amorphous In-Ga-Zn oxide (In:Ga:Zn = 3:1:1), O atom (bonded to 3 In and 1 Ga at 1.88 to 2.29 Å), defect-free, quenched sample 6 | LAK on r²SCAN geometries (remark: such values missed their lab check; a learned potential made the glass) | ¹⁷O NMR quadrupolar coupling parameter C_Q -2.34 MHz
amorphous ternary oxide containing gallium and zinc in a mole ratio of 1 to 1, O atom (bonded to 1 Ga and 2 Zn; 3.65 Å from the defect) at interstitial H (charge +1; as a hydroxyl; nearest metals Zn at 2.3 Å, Ga at 2.6 Å, Ga at 2.6 Å, Zn at 2.6 Å and Zn at 2.7 Å) | LAK on r²SCAN geometries (remark: such values missed their lab check; a learned potential made the glass) | ¹⁷O NMR quadrupolar coupling parameter C_Q 4.61 MHz
amorphous ternary oxide containing indium and gallium in a mole ratio of 2 to 1, O atom (bonded to 2 In and 2 Ga; 3.77 Å from the defect) at an O vacancy holding one H (charge +1; as H on metal; the missing O was bonded to 1 In and 2 Ga; nearest metals Ga at 1.8 Å, Ga at 2.0 Å, In at 2.6 Å, In at 3.3 Å and In at 3.3 Å) | LAK on r²SCAN geometries (remark: such values missed their lab check; a learned potential made the glass) | ¹⁷O NMR quadrupolar coupling parameter C_Q -2.65 MHz
amorphous In-Ga-Zn oxide (In:Ga:Zn = 3:1:2), O atom (bonded to 3 In and 1 Ga; 3.85 Å from the defect) at an O vacancy holding one H (charge -1; as H on metal; the missing O was bonded to 1 In and 2 Zn; nearest metals Zn at 1.8 Å, Zn at 2.0 Å, In at 2.1 Å, In at 3.3 Å and Ga at 3.4 Å) | r2SCAN meta-GGA (remark: such values missed their lab check; a learned potential made the glass; it may ionize in a larger cell; metals trap two of the electrons, and in HSE06 such forms are almost never as stable as charge +1) | ¹⁷O NMR quadrupolar coupling parameter C_Q -2.37 MHz | electric field gradient asymmetry parameter 0.71
amorphous ternary oxide containing indium and gallium in a mole ratio of 1 to 5, O atom (bonded to 3 Ga; 3.24 Å from the defect) at an O vacancy holding one H (charge -1; as H on metal; the missing O was bonded to 1 In and 2 Ga; nearest metals Ga at 1.7 Å, In at 1.8 Å, Ga at 2.2 Å, Ga at 3.2 Å and Ga at 3.3 Å) | LAK on r²SCAN geometries (remark: such values missed their lab check; a learned potential made the glass; metals trap two of the electrons, and in HSE06 such forms are almost never as stable as charge +1) | ¹⁷O NMR quadrupolar coupling parameter C_Q 4.51 MHz
amorphous In-Ga oxide (In:Ga = 1:2), O atom (bonded to 2 In and 2 Ga at 1.87 to 2.33 Å), defect-free, quenched sample 4 | r²SCAN with semicore states (remark: such values missed their lab check; a learned potential made the glass) | ¹⁷O NMR quadrupolar coupling parameter C_Q -1.76 MHz
amorphous Ga-Zn oxide (Ga:Zn = 5:1), O atom (bonded to 2 Ga and 2 Zn; 3.66 Å from the defect) at an O vacancy (charge +2; the missing O was bonded to 2 Ga and 1 Zn; nearest metals Zn at 2.2 Å, Ga at 2.4 Å, Ga at 2.9 Å, Zn at 3.3 Å and Ga at 3.3 Å) | LAK on r²SCAN geometries (remark: such values missed their lab check; a learned potential made the glass; includes a lasting rearrangement of the glass) | ¹⁷O NMR quadrupolar coupling parameter C_Q -1.83 MHz
amorphous In-Ga-Zn oxide (In:Ga:Zn = 1:2:1), O atom (bonded to 2 Ga and 1 Zn; 3.68 Å from the defect) at an O vacancy (charge +2; the missing O was bonded to 1 In and 2 Ga; nearest metals Ga at 2.1 Å, Ga at 2.3 Å, In at 3.2 Å, In at 3.4 Å and Ga at 3.5 Å) | r2SCAN meta-GGA (remark: such values missed their lab check; a learned potential made the glass; the structure isn't a minimum in HSE06; includes a lasting rearrangement of the glass) | ¹⁷O NMR quadrupolar coupling parameter C_Q 3.97 MHz | electric field gradient asymmetry parameter 0.07
amorphous ternary oxide containing gallium and zinc in a mole ratio of 1 to 2, O atom (bonded to 4 Zn; 3.78 Å from the defect) at interstitial H (charge +1; as a hydroxyl; nearest metals Zn at 2.2 Å, Ga at 2.5 Å, Zn at 2.5 Å, Zn at 2.9 Å and Ga at 3.0 Å) | HSE06 on r²SCAN geometries (remark: such values missed their lab check; a learned potential made the glass) | ¹⁷O NMR quadrupolar coupling parameter C_Q 2.78 MHz
amorphous mixed oxide of indium, gallium and zinc in the atomic proportions 2:3:1, O atom (bonded to 1 In and 2 Ga; to 2 In and 2 Ga without the defect; 3.85 Å from the defect) at an O vacancy (charge +2; the missing O was bonded to 2 In and 1 Ga; nearest metals In at 2.1 Å, In at 2.4 Å, Ga at 2.8 Å, Ga at 3.1 Å and Zn at 3.3 Å) | LAK on r²SCAN geometries (remark: such values missed their lab check; a learned potential made the glass; includes a lasting rearrangement of the glass) | ¹⁷O NMR quadrupolar coupling parameter C_Q 4.69 MHz
amorphous mixed oxide of indium, gallium and zinc in the atomic proportions 1:3:6, O atom (neighbours Zn at 1.87 Å (which has 4 O), Zn at 1.90 Å (4 O), Zn at 1.93 Å (4 O); 2.41 Å from the defect) at an O vacancy holding one H (charge +1; as H on metal; the missing O was bonded to 1 Ga and 3 Zn; nearest metals Zn at 1.7 Å, Zn at 2.1 Å, Ga at 2.7 Å, Zn at 2.7 Å and Ga at 3.5 Å) | LAK on r²SCAN geometries (remark: such values missed their lab check; a learned potential made the glass) | ¹⁷O NMR quadrupolar coupling parameter C_Q 2.54 MHz | electric field gradient asymmetry parameter 0.42
amorphous ternary oxide containing indium and zinc in a mole ratio of 1 to 2, O atom (bonded to 2 In and 2 Zn; 3.35 Å from the defect) at an O vacancy holding one H (charge -1; as H on metal; the missing O was bonded to 4 Zn; nearest metals Zn at 1.8 Å, Zn at 1.8 Å, Zn at 2.0 Å, Zn at 2.1 Å and Zn at 2.9 Å) | HSE06 on r²SCAN geometries (remark: such values missed their lab check; a learned potential made the glass; it may ionize in a larger cell; metals trap two of the electrons, and in HSE06 such forms are almost never as stable as charge +1; the sign means little, as η is near 1) | ¹⁷O NMR quadrupolar coupling parameter C_Q -2.15 MHz